DFT results

rev-vdW-DF2 predicts that N2H4 adsorbed at the bare (100) facet of TiN (adsorbed as the whole molecule, 0.86 per square nanometre) (remark: the program warned about an electronic state) has a shortest N-Ti bond length between adsorbate and surface of 2.43 Å.